Calculations on the lithium-tin pair (Li_Zn–Sn_Ga) in InGaZnO4 (P2/m) (Ga and Zn ordered in rows, charge 0, atom: O with 1 Ga at 1.89 Å, 1 Zn at 2.01 Å, 1 Li at 2.08 Å and 1 Sn at 2.08 Å, 2.1 Å from the defect) with PBEsol ΔSCF on r2SCAN geometries (remark: such values missed their lab check) yield an oxygen 1s core-electron binding energy minus its value at the same site in the defect-free lattice of 0.18 eV and an O 1s core-level binding energy shift relative to the average over O sites in the perfect crystal of 0.28 eV.